Computed values

formula & system & functional & remark & FS energy referenced to the separated reactants, neutral dangling bond and gas-phase HF [eV] \\
\hline
dangling bond on a Ge atom bound to three Si atoms in the vicinity of the unstrained Si0.75Ge0.25(001)–SiO2 interface & 0.5 Å into the Si0.75Ge0.25 from interface 2, total charge 0, reaction: Ge• + HF → Ge-F + H & HISS & one path at one site in one model; the released atom ends up bonded, not free; the products have a lower arrangement; not checked against measurements & -0.01 \\